DFT results

optB88-vdW//r²SCAN+rVV10 gives tricarbonyl(trimethylenemethane)ruthenium adsorbed on a full inhibitor layer of butanethiol (bound by BuSH + NH2* → C4H9S* + NH3; 3.4 per nm²), less one molecule per cell, on NH2- and H-passivated Si(100)-(2×1) with one of each on every dimer and the NH2 groups lined up on a single side of the row (1.18 nm² periodic slab model) (remark: not checked against measurements) an adsorption energy for molecular (undissociated) adsorption, negative if favorable of -0.82 eV. optB88-vdW//r²SCAN+rVV10 gives tetrakis(dimethylamido)hafnium adsorbed on a full inhibitor layer of butanoic acid (bound by nPrCOOH + OH* → C4H7O2* + H2O; 5.0 per nm²), less one molecule per cell, on amorphous HfO2 with 6.7 OH per 100 Å² of surface (1.19 nm² periodic slab model) (remark: not checked against measurements; one patch of a glass that a learned potential made) an adsorption energy for molecular (undissociated) adsorption, negative if favorable of -1.14 eV. optB88-vdW//r²SCAN+rVV10 predicts that dicarbonyl(cyclopentadienyl)(ethyl)ruthenium adsorbed on a full inhibitor layer of acetic acid (bound by AcOH → C2H3O2* + ½ H2; 5.6 per nm²), less one molecule per cell, on bare TiN(100) surface (1.78 nm² periodic slab model) (remark: not checked against measurements) has an adsorption energy for molecular (undissociated) adsorption, negative if favorable of -1.36 eV. r²SCAN+rVV10 predicts that H2 adsorbed on a full inhibitor layer of ethanol (bound by EtOH → C2H5O* + ½ H2; 5.4 per nm²) on clean Co(0001) surface (1.47 nm² periodic slab model) (remark: this method missed its lab check on layers' densities and losses; a bond of the adsorbed molecule is much longer than in the gas) has an adsorption energy for molecular (undissociated) adsorption, negative if favorable of -0.06 eV. ωB97M-V//r²SCAN+rVV10 predicts that bis(ethylcyclopentadienyl)ruthenium adsorbed on a full inhibitor layer of pinacolborane (bound by HBpin + H* → BC6H12O2* + H2; 1.7 per nm²), less one molecule per cell, on amorphous Si3N4 surface with 4.3 NH2 nm⁻² and 4.3 NH nm⁻² (1.16 nm² periodic slab model) (remark: not checked against measurements; one patch of a glass that a learned potential made; the slab has a lower form) has an adsorption energy for molecular (undissociated) adsorption, negative if favorable of -1.30 eV. rev-vdW-DF2//r²SCAN+rVV10 gives tetrakis(dimethylamido)hafnium adsorbed on a full inhibitor layer of (dimethylamino)trimethylsilane (bound by SiMe3(NMe2) → SiC5H14N* + ½ H2; 2.0 per nm²), less one molecule per cell, on clean Rh(111) surface (0.99 nm² periodic slab model) (remark: not checked against measurements; its electronic state is in doubt; r2SCAN+rVV10's magnetism here may be an artefact) an adsorption energy for molecular (undissociated) adsorption, negative if favorable of -1.01 eV. rev-vdW-DF2//r²SCAN+rVV10 gives tris(acetylacetonato)ruthenium adsorbed on clean Ru(0001) surface (1.57 nm² periodic slab model) (remark: this method missed its lab check on desorption; crowded by its periodic images; the adsorbed molecule has a nearly broken bond) an adsorption energy for molecular (undissociated) adsorption, negative if favorable of -4.02 eV. rev-vdW-DF2//r²SCAN+rVV10 gives H2 adsorbed on AlN(0001), with NH2 on three in four of the top Al atoms and NH3 on the rest, carrying the product of N-H* + Ru(dmpd)2 → N-Ru(dmpd)* + Hdmpd (1.00 nm² cell) (remark: not checked against measurements; the polar slab has an unscreened field; the precursor's own reaction is doubtful; the reference surface relaxed to a lower form) an adsorption energy for molecular (undissociated) adsorption, negative if favorable of -0.08 eV. RPBE//r²SCAN+rVV10 gives bis(cyclopentadienyl)cobalt adsorbed on clean Mo(110) surface (1.12 nm² periodic slab model) (remark: not checked against measurements; crowded by its periodic images; the adsorbed molecule has a nearly broken bond) an adsorption energy for molecular (undissociated) adsorption, negative if favorable of -1.67 eV. HSE06-D3(BJ)//r²SCAN+rVV10 predicts that tricarbonyl(trimethylenemethane)ruthenium adsorbed on a full inhibitor layer of ethanol (bound by EtOH + OH* → C2H5O* + H2O; 5.7 per nm²), less one molecule per cell, on wurtzite-type CoO(0001) surface with a bridging OH coverage of 5.7 nm⁻² (model of the native oxide of Co) (1.40 nm² periodic slab model) (remark: not checked against measurements) has an adsorption energy for molecular (undissociated) adsorption, negative if favorable of -0.41 eV. rev-vdW-DF2//r²SCAN+rVV10 gives MoCl5 adsorbed on a full inhibitor layer of (dimethylamino)trimethylsilane (bound by SiMe3(NMe2) + H* → SiC3H9* + C2H7N; 2.7 per nm²), less one molecule per cell, on native oxide of molybdenum, modeled as amorphous MoO3 with 4.1 OH per nm² (1.46 nm² periodic slab model) (remark: not checked against measurements; one patch of a glass that a learned potential made) an adsorption energy for molecular (undissociated) adsorption, negative if favorable of -1.03 eV. optB88-vdW//r²SCAN+rVV10 gives bis(ethylcyclopentadienyl)ruthenium adsorbed on a full inhibitor layer of pyridine (bound by pyridine → pyridine*; 1.9 per nm²) on disordered RuO2 on Ru(0001) with an OH density of 3.8 nm⁻² (ruthenium native-oxide model) (1.57 nm² periodic slab model) (remark: not checked against measurements; its electronic state is in doubt; one patch of a glass that a learned potential made; the reference layer relaxed to a lower form) an adsorption energy for molecular (undissociated) adsorption, negative if favorable of -1.39 eV. rev-vdW-DF2//r²SCAN+rVV10 predicts that trichloro(cyclopentadienyl)hafnium adsorbed on a full inhibitor layer of aniline (bound by aniline → C6H6N* + ½ H2; 2.7 per nm²), less one molecule per cell, on clean W(110) surface (1.48 nm² periodic slab model) (remark: not checked against measurements) has an adsorption energy for molecular (undissociated) adsorption, negative if favorable of -1.53 eV. RPBE//r²SCAN+rVV10 predicts that MoO2Cl2 adsorbed on clean Cu(110) surface (1.08 nm² periodic slab model) (remark: not checked against measurements; a structure isn't fully relaxed) has an adsorption energy for molecular (undissociated) adsorption, negative if favorable of -0.40 eV. rev-vdW-DF2//r²SCAN+rVV10 predicts that H2 adsorbed on amorphous Ta2O5 with 4.7 OH per nm², carrying the product of O-H* + RuCpEt(CO)2 → O-Ru(C5H5)(CO)2* + C2H6 (1.27 nm² cell) (remark: not checked against measurements; one patch of a glass that a learned potential made; the slab has a lower form) has an adsorption energy for molecular (undissociated) adsorption, negative if favorable of -0.07 eV. optB88-vdW//r²SCAN+rVV10 predicts that dichlorobis(cyclopentadienyl)hafnium adsorbed on bare cubic TaN(100), distorted (1.54 nm² cell) (remark: not checked against measurements; a structure isn't fully relaxed; its electronic state is in doubt; the ideal slab's distortion is peculiar to this cell) has an adsorption energy for molecular (undissociated) adsorption, negative if favorable of -2.44 eV.